When Ge2NbO8Zr (P-4m2, tetragonal) (under 3 GPa) is calculated with SevenNet-l3i5 (machine-learned potential), the volume is 11 Å³ per atom.
When a 2D slab of ordered GaTe0.5Se0.5 (uniaxial strain of +2% in the sheet plane, transverse to the shortest primitive vector, no Poisson relaxation) is calculated with PBEsol (remark: doubtful), the ionization potential is 5.5 eV.
When AsCsI2Sr2 (P-6m2, hexagonal) is calculated with PBEsol, the density is 4.459 g/cm³, the mean distance to the nearest neighbour is 3.346 Å, the lattice constant a is 4.540 Å, the lattice constant c is 13.29 Å and the mean distance from the Cs site to its 6 nearest neighbours is 3.709 Å.
When silica (Pna21, orthorhombic) (uniaxially strained by +3% along [001]) is calculated with PBE, the mean electron mass is 0.56 electron masses. Experimentally, SiO2 (amorphous) has an electron mass of 0.5 m_e (film, tunnelling effective mass, thermally grown thin oxide, Fowler-Nordheim tunnelling).
We ran r²SCAN+rVV10 on 51R-silicon carbide (R3m, rhombohedral) (+1.5% axial strain along [0001] at fixed cross-section) and found that its calculated smallest direct gap is 3.471 eV. In experiments on unstrained SiC (cubic, F-43m), the smallest direct gap is 6.0 eV (300 K).
When Sc4YN5 (R-3m) is calculated with MACE-MPA-0 (machine-learned potential), the shear modulus (Hill average) is 150.1 GPa, the Young's modulus (Hill average) is 352.9 GPa, the elastic constant C11 is 380.1 GPa, the elastic constant C12 is 82.66 GPa, the elastic constant C13 is 75.33 GPa and the elastic constant C33 is 404.9 GPa.
We ran PBE on Al6Mg4O12S (I-43m, cubic) and found that its static permittivity is 6.
When ordered Ti0.75Zr0.25O2 (Pm, monoclinic) is calculated with PBE, the calculated smallest direct gap is 3.038 eV.
When ordered Zn0.5Hg0.5Te (R3m, rhombohedral) (biaxially strained by +1% in the (0001) plane) is calculated with PBE, the strain normal to the (0001) plane is -0.657 %.
We ran PBE+SOC on ordered TiSi0.5Ge0.5 (Pmmm, orthorhombic) (remark: doubtful) and found that its density of states at the Fermi level is 0.518 states/eV per atom.
When Na2SnO2 (P212121) is calculated with PBEsol, the volume is 16 Å³ per atom.
We ran PBEsol on Fe2PdPt (Cmmm, orthorhombic) (under 4 GPa) and found that its density of states within about 0.2 eV of the Fermi level is 0.628 states/eV per atom, its mean Fermi velocity is 4.459 10⁵ m/s, its spin polarisation near the Fermi level is -42.27 % and its largest spin moment on one atom is 2.812 μB.